{"formula": "near-interface Hf_Si in SiO2/4H-SiC (polar faces)", "case": "2.5 Å into the amorphous SiO2 from interface 2, the C face, (000-1), of 4H-SiC against SiO2, at a site bonded to 1 C + 3 O", "xc": "HSE06", "remark": "one site in one model; includes a wider rearrangement of the stack; its rebonding leaves an atom further out short of a bond; this method missed its lab check", "+1/-1 trap level above the valence band edge of 4H-SiC [eV]": 1.50, "ε(+1/-1) relative to the conduction band minimum of 4H-SiC, measured downward [eV]": 1.63, "+1/-1 trap level above the valence band edge of amorphous SiO2 [eV]": 3.76, "separation between the amorphous SiO2 conduction-band edge and the +1/-1 trap level, EC − Et [eV]": 3.71, "-1/-2 trap level above the valence band edge of 4H-SiC [eV]": 2.54, "ε(-1/-2) relative to the conduction band minimum of 4H-SiC, measured downward [eV]": 0.60}
{"formula": "interstitially incorporated C close to where the Al2O3 film meets the 4H-SiC(0001) substrate", "case": "1.7 Å into the 4H-SiC from interface 2, the C face, (000-1), of 4H-SiC against Al2O3, bonded to 2 C at charge +2, bonded to 2 C + 1 Si at charge -2", "xc": "TASK", "remark": "one site in one model; a metastable level in HSE06; includes a wider rearrangement of the stack; the defect moves or rebonds away from this site; not converged with the cell's size; the same calculation in HSE06 missed its lab check", "+2/+1 trap level above the valence band edge of 4H-SiC [eV]": 1.09, "+1/0 trap level above the valence band edge of 4H-SiC [eV]": 1.13}